At the r²SCAN level, Al migration by the interstitial mechanism in InGaAs2 (ordered zinc-blende, charge +3) shows a (0 0 1) in-plane migration barrier of 1.18 eV.

At the HSE06 level, N on O's site in YZnPO (R-3m) shows a (1−/0) defect level above the top of the valence band of 0.02 eV and a (1−/0) defect level below the bottom of the conduction band of 2.02 eV.

At the r²SCAN level, La3CoGaS7(10-10) (P6_3) (terminated by S over S and La, from the bulk band edges) shows an ionization potential (IP) of 5.72 eV.

At the r2SCAN with HSE06 band edges level, the O vacancy (VO) in Ba3Si2B6O16 (P-1) (Wyckoff position 2i (0.37, 0.95, 0.2)) (remark: further charges may be stable) shows a (0/2+) defect level above the top of the valence band of 3.48 eV and a (0/2+) defect level below the bottom of the conduction band of 3.89 eV.

According to r2SCAN with HSE06 band edges, Al on Ti's site in NaCuTiS3 (Pnma) (in the growth that favours it most) (remark: further charges may be stable) has a formation energy in the 0 charge state with the Fermi level at the valence band maximum of 0.64 eV and a formation energy in the -1 charge state with the Fermi level at the valence band maximum of 1.15 eV.

According to HSE06, K2Zn2Si8O19(20-1) (C2) (terminated by O over Zn and O, from the bulk band edges) has an ionization potential (IP) of 8.81 eV.

According to r²SCAN, the (001) surface of Sr2InNbO6 (P21/c) (ending in O over 2 Sr, from the bulk band edges) has an ionization potential (IP) of 4.51 eV.

According to r²SCAN, Mg2Si(001) (Pnma) (terminated by Mg over Si) has a work function φ of 3.66 eV.

According to r2SCAN with HSE06 band edges, Na on Ca's site in Ca3(PO4)2 (R-3m) (site 6c at 0 0 0.2) (remark: further charges may be stable) has a PL FWHM (300 K, electron capture, initial charge 0) of 0.86 eV.

According to r²SCAN, the (111) surface of Ti2VIr (Ama2) (ending in TiV over TiV and 2 Ir) has a work function φ of 3.79 eV.

At the r2SCAN+rVV10 with HSE06 band edges level, Pm replacing Sr (PmSr) in Sr2SnS4 (Ama2) (4a (0, 0, 0)) shows a number of unpaired non-4f electrons (q = +1) of 0.00, a number of unpaired non-4f electrons (q = 0) of 1 and a number of unpaired non-4f electrons (q = -1) of 0.00.

According to r2SCAN with HSE06 band edges, the N vacancy (VN) in L-Mg2NF (remark: further charges may be stable) has an unpaired electron count at charge +3 of 0.00, an unpaired electron count at charge +2 of 1 and an unpaired electron count at charge +1 of 0.00.

At the HSE06 level, the In vacancy neighboring Hf replacing In (VIn–HfIn) in InGaZnO4 (P2/m) (alloy in an ordered configuration) (remark: Hf_In–v_In can rearrange into a lower defect) shows a (2−/1−) defect level above the top of the valence band of 1.24 eV and a (2−/1−) defect level below the bottom of the conduction band of 1.75 eV.

At the r²SCAN level, Ba4Zn3Al(010) (Pmm2) (terminated by Ba2Zn2 over Ba2ZnAl) shows a work function φ of 2.83 eV.

According to r2SCAN+rVV10, Zr2GeAsTe2 (P-4m2) has a formation energy of -0.98 eV per atom.

At the r2SCAN with HSE06 band edges level, Co replacing Ta (CoTa) in Sr2InTaO6 (C2/m) (in the growth regime where the defect forms most readily) shows a formation energy in the -3 charge state with the Fermi level at the valence band maximum of 9.80 eV and a formation energy in the -4 charge state with the Fermi level at the valence band maximum of 15.72 eV.